Simulation summary

| Compound | Symmetry | Theory | Remark | ΔE_f [eV/atom] |
|---|---|---|---|---|
| Al3RuTa2 | P63/mmc, No. 194 | r2SCAN+SOC | doubtful: it includes the strain energy of another functional's geometry | -0.50 |
| AgAs8Ba4Cu4Li3 | I-42m, No. 121 | MS0 | doubtful: it includes the strain energy of another functional's geometry | -0.72 |